DFT results

DFT-r2SCAN predicts that FeCo4Al3 (space group P4/mmm) has an atomic volume of 11.4 Å3/atom.